Simulation summary

- BaRh2GaGe [I4mm], (001) surface, ending in half a plane of Ba over Ge: r2SCAN workfunction 1.4 eV
- (0001)-oriented hexagonal B1 Sn3 Zr5 surface [P6₃/mcm], Zr (out of Zr₂B) termination above Zr₃Sn₃: r2SCAN workfunction 3.3 eV
- GdRu2Al10 [Cmcm], (110) surface, ending in 3 Al over 2 Al: r2SCAN workfunction 4.0 eV
- (0001)-oriented trigonal Hg7 K2 surface [P3̄m1], K termination above 3 Hg: r2SCAN workfunction 2.4 eV
- (001)-oriented tetragonal Ag3 Au1 Y4 surface [P4/mmm], Ag termination above Y, Ag, Y and Au: r2SCAN workfunction 4.0 eV
- (101)-oriented tetragonal Ni1 P1 Zr4 surface [P4/mcc], 2 Zr termination above NiP: r2SCAN workfunction 3.4 eV
- Sb8Te9 [R-3m], (0001) surface, ending in Te over Sb, Te, Sb, Te, Te, Sb, Te, Sb, Te and Sb: r²SCAN+rVV10 workfunction 4.5 eV
- (201̄)-oriented monoclinic Mn2 Mo1 P12 surface [C2/c], P termination above P, P and P: r2SCAN workfunction 5.3 eV
- Gd3Co2Ge4 [C2/m], (010) surface, ending in Gd3Co2Ge4 over Gd3Co2Ge4: r2SCAN workfunction 3.8 eV
- (001)-oriented orthorhombic La1 Pd1 Rh1 surface [Imma], half a layer of Rh termination above La: r2SCAN workfunction 3.1 eV
- (110)-oriented monoclinic Ba3 O7 Pt2 surface [Cc], 3 O (out of 4 O) termination above Pt: r2SCAN workfunction 4.2 eV
- (0001)-oriented rhombohedral Cr1 S6 Ti3 surface [R3̄], Cr termination above 3 S: r2SCAN workfunction 3.0 eV
- (001)-oriented orthorhombic Nb1 Si1 surface [Cmcm], half a layer of Nb1 Si1 termination above Nb1 Si1: r2SCAN workfunction 4.2 eV
- (111)-oriented cubic Hf1 Sb1 surface [P2₁3], half a layer of Sb termination above 3 Hf: r2SCAN workfunction 3.9 eV
- (011̄2)-oriented rhombohedral Ca1 O3 V1 surface [R3̄c], CaO termination above O: r2SCAN workfunction 2.2 eV
- (100)-oriented monoclinic Bi2 Pd2 Sr1 surface [P2₁/m], Bi termination above SrPdBi: r²SCAN+rVV10 workfunction 4.0 eV